Simulation summary

PBE predicts that Li substituting for Cu in lautite (CuAsS) in Pnma (1 in 8) has a substitution energy of -1.50 eV.
PBEsol+D3(BJ) predicts that Sn_Ga in GaAlN2 in #160 (1 out of 7) (remark: doubtful: it includes the strain energy of another functional's geometry) has a substitution energy of 2.86 eV.
PBEsol predicts that In_Ta in TaSiC2 in #186 (1 out of 8) (remark: doubtful: it includes the strain energy of another functional's geometry) has a substitution energy of 1.61 eV.
PBE predicts that Pb_Ca in BaCaTi2O6 in #25 (1 out of 4) has a substitution energy of 4.01 eV.